Formula	Case	Method	Remark	In 3d XPS BE shift variability between sites where the probed atom is In (1 SD, n = 14) [eV]
non-crystalline In-Zn oxide of metal composition In:Zn = 1:5	metal with a share of the trapped electrons at interstitial H (charge -1; with two electrons trapped on metals)	r²SCAN ΔSCF	not checked against measurements; a learned potential made the glass; most sites may ionize in a larger cell; most sites include a lasting rearrangement of the glass; most sites are probably less stable than at charge +1	0.26